formula	system	method	remark	result
InGaZnO4 in a low-density amorphous state at 4.75 g/cm³	O atom (neighbours Ga at 1.87 Å (which has 4 O), In at 2.09 Å (5 O), In at 2.21 Å (5 O), In at 2.54 Å (4 O); 2.4 Å from the defect) at an O vacancy (charge 0; the missing O was bonded to 2 In and 1 Ga; nearest metals Ga at 1.9 Å, In at 1.9 Å, In at 2.4 Å, Zn at 3.3 Å and Zn at 3.4 Å)	DFT-r2SCAN	not checked against measurements; a learned potential made the glass; the structure isn't a minimum in HSE06; with the core hole its sign may differ	initial-state contribution to the O 1s binding energy shift from the average over O atoms in the defect-free film 0.72 eV; initial-state O 1s core-level binding energy shift relative to the same atom in the defect-free structure 0.90 eV
an O vacancy near the interface of amorphous Al2O3 on amorphous SiO2	1.2 Å into the amorphous Al2O3 from interface 1, total charge 0, reaction: the O vacancy + H2 → 2 H on its cations	DFT-r2SCAN	one path at one site in one model; only H's modes are counted; not checked against measurements	ZPE correction to the forward barrier (H) -0.074 eV; zero-point energy of the transition state minus that of the reactant state, with deuterium -0.052 eV; ZPE correction to the reverse activation energy (H) -0.066 eV; zero-point shift of the backward barrier, ²H -0.047 eV; zero-point energy contribution to ΔE of reaction, with hydrogen -0.008 eV; ZPE correction to the reaction energy (D) -0.005 eV
reaction MoCp2Cl2* + BH2* → MoCp2Cl* + BH2Cl* on Mo(110)	-	r²SCAN+rVV10//rev-vdW-DF2	the same calculation in rev-vdW-DF2 missed its lab check; the barrier may be far too high, as the path may not begin at the reactant's lowest pose	activation energy relative to the separately adsorbed reactants 1.82 eV
unsupported (011) nanosheet comprising 8 cationic layers of orthorhombic Pca21-HfO2	polar axis c, at +3% biaxial strain, bare, faces named by its polarization as cut	LDA on r²SCAN+rVV10 geometries	not checked against measurements; the film left that phase as it relaxed, and what it became depends on the search	(E_slab − N·E_bulk)/(2A), with E_bulk at the same strain as the slab 1.592 J m⁻²; formation energy from unstrained monoclinic (P21/c) bulk 641.7 meV per cation; electron potential energy in vacuum outside the positive polar surface minus that outside the negative one 0.00 eV
cubic CaF2	Mg_i defect	DD-RSH-CAM	a lower state may be missing; the guest may have taken a host atom's site; the carriers may be the host's own; a further charge may be stable; this method missed its lab check	minimum stable charge state 0.00 e
CH2C* + O* -> CHC* + OH* on Ru (0001)	-	harmonic transition-state theory on optB88-vdW//rev-vdW-DF2	the same calculation in rev-vdW-DF2 missed its lab check on barriers	200 °C forward rate constant per site at unit coverages, log10(k/s⁻¹) -5.4; 300 °C forward rate constant per site at unit coverages, log10(k/s⁻¹) -2.2; 400 °C forward rate constant per site at unit coverages, log10(k/s⁻¹) 0.1; log₁₀(k_−1/s⁻¹), reverse step, per site with θ = 1 for each reacting adsorbate, T = 300 °C 3.4
bare WC(0001), ending in W	(dimethylamino)trimethylsilane adsorbed, 0.88 nm² cell, gas at 10 Pa	transition-state theory on r²SCAN+rVV10	not checked against measurements; a lower, reacted state exists	log10 θ_mol,eq (fractional, non-reactive) at 250 °C -2.8
HfF4(100) facet	reaction Hf(HCOO)2* + 2 F* → Hf vacancy + HfF2(HCOO)2(g) at a top Hf atom (originally bonded to 6 F), 1.52 nm² cell	r²SCAN+rVV10	not checked against measurements	desorption energy (E_des) of the etch product 4.70 eV
gas-phase dissociation MgCl(NHtBu)⁻ → Mg(NHtBu) + Cl⁻	-	ωB97M-V//ωB97X-D3(BJ)	not checked against measurements	dissociation energy (T = 0 K) 1.93 eV
gaseous GeH2I2⁺	doublet, rearranged, cation of: diiodogermane	ωB97X-D3(BJ)	-	ZPE correction 0.476 eV; smallest harmonic wavenumber 112 cm⁻¹; largest harmonic wavenumber 2296 cm⁻¹
(0001) face of beta-Si3N4 bearing 6.0 NH2 and 6.0 NH species per square nanometre	surface N atom (bonded to 2 H and Si, and to Al of the adsorbate; donating an H bond to N; level with the adsorbate-free surface's top heavy atom; one of 2 alike) beside the adsorbed product of the step N-H* + AlMe3 → N-AlMe2* + CH4, coverage 0.67 per nm²	HSE06 ΔSCF on r²SCAN+rVV10 geometries	its lab check passed, but had no case like this; the product may have lower forms	EB(N 1s) (adsorbate-free surface E_vac = 0, calibrated to one experimental line) 402.59 eV; N 1s CLS relative to the substrate component 2.15 eV
Gd/Si co-doped Hf0.5Zr0.5O2 (6.25/3.12 cat.%, antipolar o-phase, Pbca) with 1.56% of its O sites vacant for charge balance	stress-free, one quasi-random Zr15Hf14Gd2SiO63 cell	r²SCAN+rVV10	-	V per cation 33.65 Å³